First-principles data

[PBE] molybdenum diphosphide (MoP₂) [C2/m], (100) surface plane, 3.7 Å thick film (remark: doubtful: it includes the strain energy of another functional's geometry): surface energy = 1.41 J/m2